First-principles data

crystal	space group	theory	electron effective mass mn* (density of states) [m₀]	NC (300 K) [cm⁻³]	energy separation to the next conduction band [eV]	effective mass of a hole (m*h) [m₀]	hole density-of-states effective mass [m₀]	effective density of states for holes at room temperature [cm⁻³]
monoclinic CdGe2Li4S7	Cc	r2SCAN	0.67	1.4e+19	0.11	1.8	2.3	8.5e+19